First-principles data

| compound | symmetry | case | functional | result |
|---|---|---|---|---|
| RuNi₃Al₄ | P4/mmm, tetragonal | (110) surface plane, t_film = 10.4 Å | N12 | density of states within about 0.2 eV of the Fermi level 0.462 states/eV per atom |
| Mg₂CuGaSe₄ | I-42m, tetragonal | - | GGA-PBEsol | theoretical widest gap near the Fermi level 0.939 eV; theoretical gap between filled and empty levels 0.939 eV |